| Crystal | System | Theory | Remark | IR intensity per cell with the field normal to the surface [km/mol] |
|---|---|---|---|---|
| OH-terminated amorphous SiO₂ (4.1 OH nm⁻²) | band of the Si-O stretch of OH bonded to Si (mixed with the bend of OH bonded to Si; the 3rd highest in wavenumber of 3 such; one mode per cell) at the reacting site after the step O-H* + O-Ru(C5H5)* → (O)2Ru* + CpH (earlier: RuCp2 binds at O-H and loses Cp as CpH), 1.5 nm² per periodic cell | PBEsol | not checked against measurements; one small patch, and a learned potential made the glass; the product may have lower forms | 0.6 |
| Si(100)-(2×1), with one OH and one H on each dimer, and every OH on the same side of the row | band of the bend of OH bonded to Si (mixed with the Si-O stretch of OH bonded to Si; 2 modes per cell) at the reacting site before the step O-H* + Hf(NEtMe)4 → O-Hf(NEtMe)3* + HNEtMe, 1.2 nm² cell | rev-vdW-DF2 | not checked against measurements | 37 |